compound, case, method, remark, result
hydrogen interstitial defect in amorphous In-Ga-Zn oxide of metal composition In:Ga:Zn = 3:1:2, "model 3 (168 atoms/cell), Fermi level at E_C, reservoir ½H₂", HISS, a learned potential made the glass; not checked against measurements, "formation energy at the most stable site (charge +1) -1.02 eV; formation energy at the most stable site (charge -1, counting only the hydride at -1) 0.45 eV; formation energy at the most stable site (charge -1, as a hydroxyl beside two trapped electrons) 0.50 eV"
an O vacancy in amorphous In-Ga oxide (In:Ga = 2:1), "180-atom sample no. 4, Fermi level at the conduction band minimum, against ½O2", HSE06 (relaxed in HSE06), a learned potential made the glass; not checked against measurements, formation energy at the most stable site (charge +2) 1.62 eV; formation energy at the most stable site (charge 0) 2.77 eV
O-vacancy defect in low-density a-InGaZnO₄ (5.53 g cm⁻³), "model 2 (168 atoms/cell), Fermi level at E_C, reservoir ½O₂", HSE06 hybrid DFT, a learned potential made the glass; not checked against measurements, formation energy at the most stable site (charge +2) 2.61 eV; formation energy at the most stable site (charge 0) 2.76 eV
hydrogen interstitial defect in amorphous In-Ga-Zn oxide of metal composition In:Ga:Zn = 10:1:1, "model 1 (177 atoms/cell), Fermi level at E_C, reservoir ½H₂", DD-PBE0, a learned potential made the glass; not checked against measurements, "formation energy at the most stable site (charge +1) -1.58 eV; formation energy at the most stable site (charge -1, counting only the hydride at -1) 0.61 eV"
interstitial H in amorphous In-Ga-Zn oxide (In:Ga:Zn = 1:2:1), "171-atom sample no. 1, Fermi level at the conduction band minimum, against ½H2", DD-PBE0, a learned potential made the glass; not checked against measurements, "formation energy at the most stable site (charge +1) -0.40 eV; formation energy at the most stable site (charge -1, counting only the hydride at -1) -0.03 eV"
a-Ga₂O₃:H_i, "model 5 (180 atoms/cell), Fermi level at E_C, reservoir ½H₂", HSE06 hybrid DFT, a learned potential made the glass; not checked against measurements, "formation energy at the most stable site (charge +1) -0.21 eV; formation energy at the most stable site (charge -1, counting only the hydride at -1) -0.02 eV"
interstitial H in amorphous In-Ga-Zn oxide (In:Ga:Zn = 2:1:1), "171-atom sample no. 5, Fermi level at the conduction band minimum, against ½H2", HISS, a learned potential made the glass; not checked against measurements; includes a lasting rearrangement of the glass, "formation energy at the most stable site (charge -1, as a hydroxyl beside two trapped electrons) -0.17 eV"
interstitial H in amorphous In-Ga-Zn oxide (In:Ga:Zn = 5:1:6), "162-atom sample no. 7, Fermi level at the conduction band minimum, against ½H2", HISS, a learned potential made the glass; not checked against measurements, "formation energy at the most stable site (charge +1) -0.90 eV; formation energy at the most stable site (charge -1, counting only the hydride at -1) 0.37 eV"
hydrogen interstitial defect in amorphous In-Ga-Zn oxide of metal composition In:Ga:Zn = 1:3:6, "model 2 (154 atoms/cell), Fermi level at E_C, reservoir ½H₂", HSE06 (relaxed in HSE06), a learned potential made the glass; not checked against measurements, "formation energy at the most stable site (charge +1) -0.84 eV; formation energy at the most stable site (charge -1, counting only the hydride at -1) 0.37 eV; formation energy at the most stable site (charge -1, as a hydroxyl beside two trapped electrons) -0.09 eV"
an O vacancy in amorphous In-Ga-Zn oxide (In:Ga:Zn = 1:4:1), "174-atom sample no. 1, Fermi level at the conduction band minimum, against ½O2", HSE06 (relaxed in HSE06), a learned potential made the glass; not checked against measurements, formation energy at the most stable site (charge +2) 2.17 eV
amorphous indium gallium oxide (In:Ga = 1:5 in atomic ratio) with interstitial hydrogen, "model 6 (180 atoms/cell), Fermi level at E_C, reservoir ½H₂", DD-PBE0, a learned potential made the glass; not checked against measurements, "formation energy at the most stable site (charge +1) -0.27 eV; formation energy at the most stable site (charge -1, counting only the hydride at -1) 0.07 eV"
oxygen vacancy in amorphous gallium–zinc oxide (Ga:Zn atomic ratio 1:1), "model 6 (162 atoms/cell), Fermi level at E_C, reservoir ½O₂", HISS, a learned potential made the glass; not checked against measurements, formation energy at the most stable site (charge +2) 4.57 eV; formation energy at the most stable site (charge 0) 3.21 eV
an O vacancy in amorphous Ga-Zn oxide (Ga:Zn = 1:5), "mean over samples, Fermi level at the conduction band minimum, against ½O2", HSE06 hybrid DFT, a learned potential made the glass; not checked against measurements, formation energy at the most stable site (charge +2) 2.82 eV; formation energy at the most stable site (charge 0) 2.71 eV